Simulation summary

HSE06 on r2SCAN geometries predicts that an O atom (bonded to 2 In and 1 Ga; 3.64 Å from the defect) at interstitial H (charge -1; as H on metal; nearest metals In at 1.7 Å, Ga at 1.9 Å, Ga at 2.9 Å, In at 3.4 Å and In at 3.5 Å) in InGaZnO₄ with an amorphous structure (remark: such values missed their lab check; a learned potential made the glass; usually not the lowest form at this charge; the sign means little, as η is near 1) has a C_Q(¹⁷O) of 4.48 MHz.